Simulation summary

Formula & Space group & Functional & Result \\
\hline
tetragonal AlWV2 & P4/mmm, no. 123 & r2SCAN & imaginary part of the dielectric constant due to interband transitions at 0.5 eV 49; imaginary part of the dielectric constant due to interband transitions at 0.75 eV 41; imaginary part of the dielectric constant due to interband transitions at 1 eV 38; imaginary part of the dielectric constant due to interband transitions at 1.25 eV 31; imaginary part of the dielectric constant due to interband transitions at 1.5 eV 27; imaginary part of the dielectric constant due to interband transitions at 2 eV 27 \\
tetragonal Ir2GdSi2 & P4/nmm, no. 129 & r2SCAN & imaginary part of the dielectric constant due to interband transitions at 0.5 eV 52; imaginary part of the dielectric constant due to interband transitions at 0.75 eV 31; imaginary part of the dielectric constant due to interband transitions at 1 eV 39; imaginary part of the dielectric constant due to interband transitions at 1.25 eV 28; imaginary part of the dielectric constant due to interband transitions at 1.5 eV 19; imaginary part of the dielectric constant due to interband transitions at 2 eV 14 \\
BiPd6O8 & Fm-3m & r2SCAN & imaginary part of the dielectric constant due to interband transitions at 3 eV 12; imaginary part of the dielectric constant due to interband transitions at 5 eV 3.7 \\
hexagonal GaNbTiN & P-6m2, no. 187 & r2SCAN & imaginary part of the dielectric constant due to interband transitions at 3 eV 14; imaginary part of the dielectric constant due to interband transitions at 5 eV 9.9 \\
monoclinic Al4Ir2La3 & C2/m, no. 12 & r2SCAN & imaginary part of the dielectric constant due to interband transitions at 3 eV 12; imaginary part of the dielectric constant due to interband transitions at 5 eV 7.3 \\
orthorhombic Zn6Ag6Ca & Immm, no. 71 & r2SCAN & imaginary part of the dielectric constant due to interband transitions at 0.5 eV 97; imaginary part of the dielectric constant due to interband transitions at 0.75 eV 76; imaginary part of the dielectric constant due to interband transitions at 1 eV 51; imaginary part of the dielectric constant due to interband transitions at 1.25 eV 40; imaginary part of the dielectric constant due to interband transitions at 1.5 eV 27; imaginary part of the dielectric constant due to interband transitions at 2 eV 12 \\
tetragonal Ag2K3Cl6 & I4/mmm, no. 139 & r2SCAN+rVV10 & imaginary part of the dielectric constant due to interband transitions at 3 eV 0.01; imaginary part of the dielectric constant due to interband transitions at 5 eV 1.2 \\
tetragonal Al4Au2YSi & P4/nmm, no. 129 & r2SCAN & imaginary part of the dielectric constant due to interband transitions at 0.5 eV 43; imaginary part of the dielectric constant due to interband transitions at 0.75 eV 40; imaginary part of the dielectric constant due to interband transitions at 1 eV 28; imaginary part of the dielectric constant due to interband transitions at 1.25 eV 23; imaginary part of the dielectric constant due to interband transitions at 1.5 eV 20; imaginary part of the dielectric constant due to interband transitions at 2 eV 20 \\
orthorhombic AgLuCsTe3 & Cmcm, no. 63 & r2SCAN+rVV10 & imaginary part of the dielectric constant due to interband transitions at 3 eV 3.3; imaginary part of the dielectric constant due to interband transitions at 5 eV 7.0 \\
orthorhombic YBa3Se4 & Cmmm, no. 65 & r2SCAN+rVV10 & imaginary part of the dielectric constant due to interband transitions at 0.5 eV 0.15; imaginary part of the dielectric constant due to interband transitions at 0.75 eV 1.8; imaginary part of the dielectric constant due to interband transitions at 1 eV 0.67; imaginary part of the dielectric constant due to interband transitions at 1.25 eV 0.40; imaginary part of the dielectric constant due to interband transitions at 1.5 eV 0.39; imaginary part of the dielectric constant due to interband transitions at 2 eV 0.13 \\
hexagonal InCuEr & P-62m, no. 189 & r2SCAN & imaginary part of the dielectric constant due to interband transitions at 3 eV 13; imaginary part of the dielectric constant due to interband transitions at 5 eV 6.1 \\
trigonal RhK2N2 & P-3m1, no. 164 & r2SCAN & imaginary part of the dielectric constant due to interband transitions at 3 eV 2.8; imaginary part of the dielectric constant due to interband transitions at 5 eV 1.6 \\